First-principles data

Q: What does r2SCAN with HSE06 band edges give for a Sb_Ge center in Ge₂ON₂ (#36)?
A: The E(+1/0) - E_VBM is 3.17 eV, the E_CBM - E(+1/0) is 1.26 eV, the E(0/-1) - E_VBM is 3.22 eV and the E_CBM - E(0/-1) is 1.21 eV.